Crystal; Theory; Remark; Reaction energy (electronic) [eV]; Gibbs reaction energy at 200 °C, all gases at 1 bar each [eV]; Gibbs reaction energy at 300 °C, all gases at 1 bar each [eV]; Gibbs reaction energy at 400 °C, all gases at 1 bar each [eV]
reaction 3 WOF4(g) + 3/2 (CH3)2NNH2(g) → W(s) + 2 WF6(g) + 3 CO(g) + 6 H2(g) + 3/2 N2(g); rev-vdW-DF2; this method missed its lab check, putting depositions too far uphill; 6.42; 0.07; -0.96; -2.00
the reaction Ir(CH2CHCH2)3(g) + 3 HCHO(g) → Ir(s) + 3 CH2CCH2(g) + 3 CO(g) + 9/2 H2(g); RPBE//rev-vdW-DF2; this method missed its lab check, putting depositions too far uphill; 3.82; -1.69; -2.62; -3.55